{"formula": "bare ruthenium(0001)", "case": "dicarbonyl(cyclopentadienyl)(ethyl)ruthenium adsorbed on a full inhibitor layer of acetic acid (bound by AcOH → C2H3O2* + ½ H2; 7.6 per nm²), 1.57 nm² cell", "xc": "r2SCAN+rVV10", "remark": "not checked against measurements", "non-dissociative adsorption energy (negative if bound) [eV]": -0.49}
{"formula": "amorphous Al2O3 with 7.2 OH per nm², carrying the product of MoF6 → MoF5* + F* (with one of the surface's O pulled off it and onto the Mo in the product's settled form, so that the unit has no bond to the surface)", "case": "H2 adsorbed, 1.11 nm² cell", "xc": "optB88-vdW//r2SCAN+rVV10", "remark": "not checked against measurements; one patch of a glass that a learned potential made; the precursor's own reaction is doubtful; the slab has a lower form", "non-dissociative adsorption energy (negative if bound) [eV]": -0.12}